Calculated properties

(110) ZrAu2Al surface (No. 225), slab thickness = 7.0 Å by HSE -> computed band gap 0.00 eV
Pd5Ag (No. 123) by HSE03 -> density of electronic states g(E) within roughly 0.4 eV on either side of the Fermi level 1.073 states/eV per atom
TiAuZnGa (P-1) by GGA-PBEsol -> density of electronic states g(E) within roughly 0.4 eV on either side of the Fermi level 0.585 states/eV per atom, VRH shear modulus G 60.72 GPa, aggregate Young's modulus Y (VRH) 158.4 GPa, Poisson's ratio (Voigt–Reuss–Hill average) 0.305, longitudinal wave velocity of the polycrystalline aggregate 4.587 km/s, isotropic aggregate VS 2.430 km/s
Ca2AgGa3Al4 (C222), Si substituting for Ga (4-fold site), 1 in 9 by r²SCAN -> substitution energy 0.39 eV
LiBaGaP2 (C2/m), (100) surface, 10.8 Å film by r²SCAN -> surface formation energy 0.94 J m⁻²
Hf6N5 (C2/m), (110) surface, 13.7 Å film by r²SCAN -> mean nearest-neighbour distance 2.173 Å, vertical distance between the film's topmost and bottommost nuclei 12.73 Å, shortest interatomic contact 2.076 Å
(110) RuCo4Ni3 surface (No. 25), slab thickness = 10.1 Å by r²SCAN -> computed band gap 0.00 eV
(110) SrZnSn2 surface (No. 11), slab thickness = 9.8 Å by r2SCAN+D3(BJ)-ATM (remark: doubtful: the cells may differ in a second way, such as a distortion that only some of them made, so their differences needn't come from the stated change) -> density of electronic states g(E) within roughly 0.2 eV on either side of the Fermi level 0.334 states/eV per atom
Mn8Co (I4/mmm), (101) surface, 6.2 Å film by GGA-PBEsol (remark: doubtful) -> surface formation energy 3.46 J m⁻²
Hf4PtPd (No. 123), zinc at the platinum position (Zn(Pt)), 1-in-4 replacement by mTASK -> density of electronic states g(E) within roughly 0.4 eV on either side of the Fermi level 0.535 states/eV per atom
NbW3S7Te (No. 156), neutral niobium self-interstitial (Nb(i)), 36-atom simulation cell, with respect to the elemental phases by DFT-LDA (remark: doubtful: it includes the strain energy of another functional's geometry) -> defect formation enthalpy ΔHf 2.36 eV
Sr2Cu2SSeF2 (No. 99), neutral copper antisite on the selenium site (Cu(Se)), supercell of 32 atoms by r2SCANh -> computed highest occupied to lowest unoccupied eigenvalue gap 0.000 eV, largest local magnetic moment (spin contribution) 0.070 Bohr magnetons
SrMgIn2Al (No. 119), tin at the magnesium position (Sn(Mg)), 1-in-5 replacement by r²SCAN -> substitution energy 0.56 eV
Hf2Pd (No. 227), neutral palladium vacancy (V(Pd)), Pd-rich limit, 24-atom supercell by optB86b-vdW (remark: doubtful: it includes the strain energy of another functional's geometry) -> defect formation enthalpy ΔHf 2.90 eV
(001) LiUN2 surface (No. 141), slab thickness = 8.3 Å by r²SCAN -> largest local magnetic moment (spin contribution) 1.087 Bohr magnetons
Pb3SnS4 (P21/m) by GGA-PBEsol -> ΔHf -0.54 eV/atom